Computed values

Within r2SCAN meta-GGA, an O atom (bonded to 3 Ga; 2.34 Å from the defect) at an O vacancy holding one H (charge -1; as H on metal; the missing O was bonded to 2 Ga and 2 Zn; nearest metals Zn at 1.6 Å, Ga at 1.8 Å, Ga at 2.1 Å, Zn at 2.2 Å and Ga at 3.2 Å) in amorphous Ga-Zn oxide (Ga:Zn = 5:1) (remark: such values missed their lab check; a learned potential made the glass; metals trap two of the electrons) is found to have a ¹⁷O QCC (C_Q) of -5.69 MHz and a quadrupole asymmetry parameter η of 0.73.